Calculated properties

Crystal & Theory & Remark & ASR (area-specific resistance) [fΩ m²] & Average electron reflection coefficient, incident from the (7 7 10) grain [%] & Average electron reflection coefficient, incident from the (1 1 14) grain [%] & Specific Landauer conductance (per unit area) [×10¹⁵ S/m²] \\
\hline
Σ11 (7 7 10)/(1 1 14)[1-10] asymmetric tilt grain boundary in bcc W & LAK + Landauer transport & the same calculation in r2SCAN missed its lab check & 2.09 & 60.0 & 62.4 & 0.2932 \\